First-principles data

Compound, Space group, Case, Theory, Remark, Result
2H-CrS₂, -, "Al on the Cr site, substitution level 1/8", rVV10, -, lattice constant a 3.138 Å; lattice constant c 12.09 Å; mean distance from the doped site to its 6 nearest neighbours 2.390 Å; change in volume per atom 2.215 %
Al₂Pt₄ScY, "P6̄m2, hexagonal", "Ni on the Al site, substitution level 1/8", r2SCAN, -, lattice constant a 4.274 Å; lattice constant c 8.960 Å; mean distance from the doped site to its 6 nearest neighbours 2.585 Å; change in volume per atom -0.479 %
Ir₆MnTi₅, "P2/m, monoclinic", -, r2SCAN, not the ground state, lattice constant a 4.511 Å; lattice constant b 5.871 Å; lattice constant c 6.790 Å
ilmenite-type TiNiO₃, -, "Au on the Ti site, substitution level 1/8", r2SCAN, -, lattice constant a 5.049 Å; lattice constant c 13.78 Å; mean distance from the doped site to its 6 nearest neighbours 2.117 Å; change in volume per atom 1.183 %